Q: What does DFT-LDA give for K$_3$ClBr$_2$ (P-3m1, no. 164) (at a pressure of 0.5 GPa)?
A: The theoretical energy gap is 4.18 eV.

Task: estimate the rSCAN result for ordered Mg$_{0.5}$Cd$_{0.5}$Se$_{0.5}$S$_{0.5}$ (I4$_1$md, no. 109).
Answer: theoretical energy gap 1.02 eV

Task: estimate the AM05 result for the hafnium niobium molybdenum nitride HfNbMo$_2$N$_4$ (P2/m, no. 10).
Answer: theoretical energy gap 0.00 eV

Q: What does DFT (PBEsol) give for 1T-PdSe$_2$ (under uniaxial strain of -2% in the [0001] direction)?
A: The theoretical energy gap is 0.00 eV.
Measurements on PdSe2 (orthorhombic, Pbca) find a band gap of 0.4 eV (polycrystal, thermal gap, p-type).